Calculated properties

## MgAl2Si2 in P-3m1, no. 164, electrons in the conduction band
r2SCAN + spin-orbit coupling results
remark: The undoped crystal's own electrons and holes change the coefficient by 10 μV/K or more up to 10²⁰ per cm³ at 300 K, up to 10²¹ at 600 K and up to 10²¹ at 900 K, and the second set's often at heavier doping and lower temperature too. Those values hang on the overlap, and on giving electrons and holes the same relaxation time. r2SCAN can close a real gap. HSE06 gives these bands no gap
absolute Seebeck coefficient S(T = 300 K) at doping level N = 1e+18 cm⁻³: -16 μV/K
absolute Seebeck coefficient S(T = 300 K) at doping level N = 1e+19 cm⁻³: -16 μV/K
absolute Seebeck coefficient S(T = 300 K) at doping level N = 1e+20 cm⁻³: -18 μV/K
absolute Seebeck coefficient S(T = 300 K) at doping level N = 1e+21 cm⁻³: -27 μV/K

## cubic NiP2 in Pa-3
DFT (r2SCAN) results
one-dimensional rms displacement of Ni atoms at 298 K: 0.054 Å
one-dimensional rms displacement of P atoms at 298 K: 0.061 Å

## BaCuSb in P6_3/mmc, no. 194
r2SCAN+rVV10 results
percent a-axis strain at 1% volumetric strain: 0.27
percent change in lattice parameter c per 1% change in volume: 0.46

## SrNi2P4 in Fddd, no. 70
DFT (r2SCAN) results
TCR at 300 K: 0.39 % per K
volume resistivity at 77 K: 5.6 μΩ cm
electrical resistivity ρ at 300 K of a 8 nm wire oriented along the most favourable of the three axes: 55 μΩ cm
current-weighted electron mean free path at 300 K: 6.6 nm
τ_Drude (300 K): 14 fs
electron thermal conductivity ke at 300 K (WF law): 17 W/m-K